Relaxed structures from a DFT study of Pd on In's site in InAlP2 (P-4m2)

They can include metastable forms and reference structures, such as a clean host or a free molecule. Learned potentials proposed many of the starting structures, and made any amorphous part.

A periodic cell (Al12In11P24Pd, charge -3), relaxed in DD-RSH-CAM:
48
Lattice="-4.0164 -8.0328 -5.6938 4.0164 -8.0328 5.6938 -8.0328 4.0164 5.6938" pbc="T T T"
Al -2.077 -10.07 -2.859
Al -5.92 -5.998 -2.876
Al -2.076 -5.985 -2.866
P -6.014 -8.024 -1.553
P -1.986 -8.025 -1.575
P -1.957 -12.082 -1.544
P -6.024 -4.001 -1.526
P -1.959 -3.978 -1.539
In -8.139 -4.007 -0.067
In -3.97 -12.077 0.006
In -8.026 -8.029 0.008
In -3.989 -8.038 -0.017
In -0.012 -8.032 0.02
Pd -12.013 -4.017 0.003
In -3.985 -3.99 -0.006
In 0.012 -12.169 0.088
In 0.012 -3.885 0.088
P 0.022 -14.213 1.513
P 0.015 -10.056 1.548
P -4 -10.039 1.549
P 0.002 -6.004 1.543
P 0.019 -1.844 1.52
P -8.051 -6.002 1.558
P -4.013 -6.023 1.556
P -8.045 -2.024 1.567
P -3.982 -1.984 1.565
Al -6.015 -1.989 2.84
Al -1.91 -2.012 2.823
Al -6.01 -10.128 2.891
Al -1.985 -10.038 2.854
Al 2.008 -9.953 2.907
Al 1.998 -6.108 2.902
Al -6.039 -6.037 2.851
Al -1.99 -6.041 2.86
P -6.037 -8.054 4.139
P -6.022 -4.012 4.146
P -6.031 0.016 4.147
P -6.166 -12.063 4.189
P -1.994 -8.038 4.173
P 2.198 -8.028 4.21
P -1.998 -4.028 4.158
In 0.147 -8.027 5.629
In -4.024 -8.035 5.71
In -4.002 -4.029 5.722
P 0.049 -6.055 7.254
P -4.005 -6.033 7.276
P -4.016 -2.01 7.262
Al -1.962 -5.956 8.574

A periodic cell (Al12In11P24Pd, charge -2, net moment 1 μB), relaxed in DD-RSH-CAM:
48
Lattice="-4.0164 -8.0328 -5.6938 4.0164 -8.0328 5.6938 -8.0328 4.0164 5.6938" pbc="T T T"
Pd -4.003 -8.044 -5.652
P -3.979 -6.21 -4.149
Al -5.952 -6.033 -2.859
Al -2.048 -10.039 -2.84
Al -2.028 -6.01 -2.845
P -1.976 -12.077 -1.557
P -6.028 -8.028 -1.524
P -1.982 -8.023 -1.538
P -6.012 -4.02 -1.543
P -1.983 -3.989 -1.542
In -8.102 -4.007 -0.056
In -3.976 -12.072 0.008
In -8.043 -8.02 0.022
In -3.998 -8.031 0.003
In 0.007 -8.031 0.032
In -3.999 -3.998 0.007
In 0.013 -12.191 0.051
In 0.003 -3.869 0.064
P 0.012 -10.086 1.532
P -3.994 -10.043 1.546
P 0.008 -5.981 1.543
P -8.048 -5.997 1.562
P -4.015 -6.02 1.567
P -8.03 -2.017 1.558
P -4.001 -1.99 1.572
P -0.005 -1.821 1.565
Al -1.984 -10.051 2.848
Al -6.003 -10.1 2.866
Al 2.006 -9.989 2.874
Al 2.007 -6.096 2.883
Al -6.039 -6.029 2.858
Al -1.99 -6.034 2.857
Al -6.022 -1.984 2.854
Al -1.962 -2.001 2.856
P -6.026 -8.052 4.137
P -6.019 -4.008 4.149
P -6.116 -12.035 4.174
P -1.99 -8.042 4.151
P 2.127 -8.05 4.179
P -1.993 -4.026 4.155
P -6.035 0.033 4.15
In 0.104 -8.035 5.649
In -4.01 -8.032 5.699
In -4.002 -4.019 5.712
P -4.004 -6.028 7.258
P 0.039 -6.048 7.252
P -4.012 -2.005 7.255
Al -1.975 -5.954 8.564

A periodic cell (Al12In11P24Pd, charge +3), relaxed in DD-RSH-CAM:
48
Lattice="-4.0164 -8.0328 -5.6938 4.0164 -8.0328 5.6938 -8.0328 4.0164 5.6938" pbc="T T T"
Al -6.092 -6.087 -2.855
P -2.025 -11.994 -1.576
P -6.064 -4.055 -1.598
P -2.076 -4.071 -1.569
P -6.025 -8.043 -1.545
P -2.027 -8.042 -1.514
In -4.012 -12.023 0.006
In -4.042 -8.049 0.042
In -8.046 -4.031 0.035
In -4.067 -4.043 0.009
P -0.023 -14.194 1.44
P 0.006 -1.851 1.432
P -8.004 -6.04 1.541
P -8.033 -2.011 1.534
P -4.035 -2.025 1.531
P -4.044 -10.074 1.619
P 0.031 -10.063 1.597
P -3.996 -6.035 1.561
P 0.05 -6.006 1.59
Al -9.981 -5.958 2.825
Al -5.994 -6.003 2.842
Al -1.983 -6.001 2.843
Al -10.018 -2.077 2.825
Al -6.03 -2.024 2.841
Al -2.05 -1.958 2.82
Al -6.086 -9.983 2.864
Al -2.004 -10.047 2.858
P -5.984 -8.004 4.144
P -1.932 -8.02 4.119
P -6.031 -4.016 4.138
P -1.956 -3.979 4.096
P -6.03 -0.026 4.138
P -6.225 -12.054 4.243
P 2.17 -8.03 4.23
In -8.01 -8.024 5.629
In -3.989 -4.003 5.635
In -8.055 -0.013 5.624
In -3.96 -8.041 5.677
Pd 3.997 -8.034 5.69
In -8.013 -4.016 5.692
In -4.028 0 5.683
In 0.017 -8.017 5.76
P -4.016 -6.015 7.206
P -4.006 -2.016 7.218
P -0.058 -5.981 7.268
Al -5.96 -6.089 8.54
Al -5.949 -1.945 8.542
Al -2.09 -6.074 8.558

A periodic cell (Al12In11P24Pd, charge -1), relaxed in DD-RSH-CAM:
48
Lattice="-4.0164 -8.0328 -5.6938 4.0164 -8.0328 5.6938 -8.0328 4.0164 5.6938" pbc="T T T"
P -3.883 -6.26 -4.179
Al -2.086 -10.003 -2.862
Al -5.945 -6.092 -2.901
P -1.996 -12.079 -1.594
P -6.036 -4.065 -1.584
P -6.056 -8.038 -1.524
P -1.989 -8.023 -1.534
P -2.011 -4.011 -1.538
In -8.137 -3.982 -0.081
In -8.081 -7.987 0.009
In -4.014 -8.019 -0.01
In 0.003 -8.038 0.035
In -4.04 -4.01 -0.001
In -0.031 -3.869 0.058
P -0.003 -10.134 1.49
P -3.98 -10.043 1.511
P -8.086 -5.964 1.543
P -8.024 -1.998 1.528
P -4.023 -6.02 1.562
P 0.032 -5.984 1.567
P -4.05 -1.997 1.562
P -0.141 -1.81 1.592
Al -1.984 -10.08 2.825
Al 1.984 -10.059 2.827
Al -5.991 -10.004 2.793
Al -1.991 -6.052 2.849
Al -6.058 -5.987 2.835
Al -10.006 -2.001 2.865
Al -6.051 -1.955 2.856
Al -2.071 -2.032 2.902
P -6.182 -11.902 4.138
P -1.958 -8.07 4.132
P -6.02 -8.006 4.108
P -6.042 -3.981 4.139
P -6.072 0.077 4.144
P 2.186 -8.153 4.172
P -2.003 -4.057 4.162
In 0.125 -8.052 5.65
In -8.013 -8.204 5.684
In -3.993 -8.021 5.663
In 0.04 -4.055 5.69
In -4.025 -4.012 5.697
Pd -7.98 3.944 5.723
P -4.023 -6.025 7.233
P -4.014 -1.986 7.225
P 0.017 -6.054 7.256
Al -2.032 -5.913 8.563
Al -5.98 -2.105 8.584

A periodic cell (Al12In11P24Pd, charge +1, net moment 2 μB), relaxed in DD-RSH-CAM with forces of up to 0.10 eV/Å left:
48
Lattice="-4.0164 -8.0328 -5.6938 4.0164 -8.0328 5.6938 -8.0328 4.0164 5.6938" pbc="T T T"
Al -6.065 -6.069 -2.854
P -2.022 -12.022 -1.579
P -6.031 -4.044 -1.581
P -2.042 -4.038 -1.585
P -6.034 -8.035 -1.534
P -2.005 -8.033 -1.52
In -4.013 -12.038 0.001
In -4.027 -8.044 0.027
In -8.056 -4.03 -0.012
In -4.032 -4.026 -0.001
P -0.021 -14.246 1.494
P -8.015 -6.023 1.548
P -8.029 -2.021 1.535
P -4.03 -2.008 1.538
P 0.009 -1.811 1.487
P -4.03 -10.059 1.582
P 0.013 -10.084 1.563
P -4.009 -6.026 1.557
P 0.029 -5.974 1.555
Al -10.007 -5.972 2.835
Al -1.993 -6.01 2.839
Al -10.025 -2.06 2.829
Al -6.031 -2.018 2.843
Al -2.03 -1.957 2.825
Al -6.053 -10.051 2.871
Al -2.008 -10.05 2.851
Al -6.013 -6.026 2.851
P -6.009 -8.039 4.141
P -1.976 -8.026 4.124
P -6.024 -4.019 4.139
P -1.974 -3.986 4.102
P -6.027 -0.006 4.133
P -6.137 -12.069 4.215
P 2.099 -8.023 4.204
In -8.047 0.068 5.644
In -8.029 -8.096 5.656
In -3.992 -8.038 5.687
In 0.023 -8.023 5.704
Pd 4.003 -8.029 5.697
In -8.013 -4.016 5.706
In -3.995 -4.008 5.663
In -4.031 -0.001 5.703
P -4.013 -6.017 7.222
P -4.008 -2.017 7.237
P -0.034 -6.01 7.251
Al -5.992 -6.031 8.542
Al -5.986 -1.994 8.546
Al -2.046 -6.03 8.552

A periodic cell (Al12In11P24Pd, charge +1), relaxed in DD-RSH-CAM:
48
Lattice="-4.0164 -8.0328 -5.6938 4.0164 -8.0328 5.6938 -8.0328 4.0164 5.6938" pbc="T T T"
P -4.01 -6.245 -4.12
Al -1.993 -9.992 -2.801
Al -6.051 -6.059 -2.809
Al -1.989 -6.064 -2.797
P -1.99 -12.05 -1.552
P -6.044 -8.024 -1.499
P -2.002 -8.033 -1.471
P -6.105 -4.037 -1.536
P -2.054 -4.019 -1.543
Pd -0.016 -16.05 0.007
In -3.994 -12.052 0.007
In -8.196 -4.021 -0.006
In -4.072 -4.016 0.023
In -0.016 -3.889 -0.005
In -4.033 -8.041 0.058
P -8.064 -2.01 1.531
P -4.014 -10.074 1.595
P 0.02 -10.103 1.563
P -8.065 -6.013 1.554
P -4.01 -6.019 1.583
P 0.038 -5.968 1.555
P -4.014 -1.994 1.555
P 0.003 -1.77 1.555
Al -6.077 -10.038 2.81
Al -6.038 -6.022 2.842
Al -1.974 -6.009 2.844
Al -6.049 -2.003 2.828
Al -1.99 -10.068 2.861
Al -2.025 -1.952 2.872
P -6.29 -12.067 4.11
P -6.008 -8.053 4.116
P -1.893 -8.037 4.114
P 2.255 -8.048 4.104
P -6.033 -4.01 4.117
P -1.959 -3.992 4.112
P -6.069 0.02 4.108
In -3.955 -8.069 5.627
In -4.003 -4.006 5.632
In -7.995 -8.157 5.69
In 0.155 -8.037 5.685
In -7.996 -4.018 5.724
In -4.073 0.038 5.676
P -4.019 -6.045 7.144
P 0.005 -6.029 7.246
P -4.016 -1.992 7.174
Al -5.967 -6.072 8.498
Al -2.066 -6.045 8.473
Al -5.962 -1.98 8.508

A periodic cell (Al12In11P24Pd, net moment 3 μB), relaxed in DD-RSH-CAM:
48
Lattice="-4.0164 -8.0328 -5.6938 4.0164 -8.0328 5.6938 -8.0328 4.0164 5.6938" pbc="T T T"
Al -6.023 -6.044 -2.877
P -2.01 -12.032 -1.571
P -6.024 -8.036 -1.563
P -2.012 -8.038 -1.558
P -6.042 -4.034 -1.569
P -2.022 -4.034 -1.574
In -4.007 -12.047 0.001
In -4.021 -8.045 0.005
In -0.001 -8.035 0.003
In -8.076 -4.022 -0.016
In -4.026 -4.019 -0.011
In -0.009 -3.991 -0.013
Pd -0.004 -0.001 0.008
P -0.012 -14.152 1.468
P -8.027 -6.022 1.545
P -4.009 -6.027 1.548
P -8.037 -2.016 1.543
P -4.021 -2.011 1.544
P -0.002 -1.913 1.468
P -4.027 -10.052 1.575
P 0.015 -10.053 1.567
P 0.025 -6.013 1.561
Al -10.052 -6.006 2.812
Al -6.018 -6.023 2.844
Al -1.993 -6.021 2.843
Al -10.062 -2.032 2.813
Al -6.029 -2.012 2.838
Al -1.996 -1.99 2.813
Al -6.047 -10.053 2.877
Al -2.004 -10.045 2.852
P -6.016 -8.028 4.139
P -1.976 -8.029 4.139
P -6.027 -4.015 4.138
P -1.988 -4.002 4.119
P -6.032 -0.007 4.133
P -6.15 -12.05 4.213
P 2.121 -8.028 4.214
In -8.029 -8.057 5.683
In -3.998 -8.034 5.69
In 0.046 -8.024 5.702
In -4.003 -4.011 5.68
In -4.019 0.002 5.685
P -4.017 -6.022 7.239
P -4.01 -2.006 7.239
P -0.025 -6.014 7.26
Al -6.001 -6.013 8.567
Al -2.04 -6.012 8.569
Al -5.992 -2.016 8.565
